First-principles data

When tetragonal perovskite TiBaO₃ is calculated with PBEsol (remark: doubtful), the minimum Ti–neighbor distance d_min is 1.837 Å.